First-principles data

[r2SCAN] Y2PtZn5 intermetallic (P21/m, monoclinic), neutral platinum antisite on the zinc site (Pt_Zn) (9-fold site), 32-atom cell: mean outward shift of the defect site's first shell of neighbours = 0.007 Å, largest shift of a host atom = 0.171 Å
[PBEsol] URhGa intermetallic (P-62m, hexagonal), neutral rhodium-site vacancy (V_Rh) (next to 3 Ga and 6 U), 27-atom cell: mean outward shift of the defect site's first shell of neighbours = -0.199 Å, largest shift of a host atom = 0.703 Å
[r2SCAN+D3(BJ)] ordered Hf0.5Zr0.5TaTe4 (P-3m1, trigonal), neutral tantalum-site vacancy (V_Ta), 36-atom cell: mean outward shift of the defect site's first shell of neighbours = -0.088 Å, largest shift of a host atom = 0.132 Å
[r2SCAN] Hf2PdAg3 intermetallic (P4mm, tetragonal), neutral silver-site vacancy (V_Ag) (next to 4 Ag, 5 Hf and 1 Pd), 24-atom cell: mean outward shift of the defect site's first shell of neighbours = -0.069 Å, largest shift of a host atom = 0.111 Å
[r2SCAN] ZrAuInSn intermetallic (Pmmm, orthorhombic), neutral zirconium-site vacancy (V_Zr), 32-atom cell: mean outward shift of the defect site's first shell of neighbours = -0.079 Å, largest shift of a host atom = 0.178 Å
[r2SCAN] cesium fluoride (CsF2) (I4/mmm, tetragonal), neutral fluorine-site vacancy (V_F) (5-fold site), 30-atom cell: mean outward shift of the defect site's first shell of neighbours = 0.168 Å, largest shift of a host atom = 0.168 Å
[r2SCAN] Fr2HgF6 (Fm-3m), neutral Fr vacancy, 36-atom cell: mean outward shift of the defect site's first shell of neighbours = 0.123 Å, largest shift of a host atom = 0.132 Å
[r2SCAN] titanium vanadium molybdenum oxide (TiV2MoO10) (P4, tetragonal), neutral vanadium-site vacancy (v_V), 28-atom cell (remark: doubtful: the result may have an error that comes from the set-up or the analysis): mean outward shift of the defect site's first shell of neighbours = -0.193 Å
[r2SCAN] Ga3AlN2Sb2 (P1), neutral Ga vacancy (site 1 of 6), 32-atom cell (remark: doubtful: the result may have an error that comes from the set-up or the analysis): mean outward shift of the defect site's first shell of neighbours = 0.211 Å
[r2SCAN] sodium aluminum selenide (NaAlSe2) (C2/m, monoclinic), neutral sodium antisite on the aluminum site (Na_Al), 48-atom cell: mean outward shift of the defect site's first shell of neighbours = 0.380 Å, largest shift of a host atom = 1.372 Å
[r2SCAN] gallium aluminum nitride (Ga4Al3N7) (Cm, monoclinic), neutral aluminum antisite on the gallium site (Al_Ga) (site 4 of 4), 28-atom cell: mean outward shift of the defect site's first shell of neighbours = -0.049 Å, largest shift of a host atom = 0.053 Å
[r2SCAN] Ga6P4AsSb (Pm, monoclinic), neutral phosphorus-site vacancy (V_P) (site 2 of 4), 24-atom cell: mean outward shift of the defect site's first shell of neighbours = -0.137 Å, largest shift of a host atom = 0.539 Å